Simulation summary

crystal  symmetry  theory  remark  energy of mixing ΔE_mix (reference states: Co3Ni3GeSi5 and Ir3Ni3GeSi5, both in space group Pmm2) [meV atom⁻¹]
orthorhombic Co2 Ge1 Ir1 Ni3 Si5  No. 25  LDA  doubtful: it includes the strain energy of another functional's geometry  27.51